Simulation summary

HfSn2SSe5 (P3m1, no. 156) | rVV10 | calculated electronic band gap 0.4 eV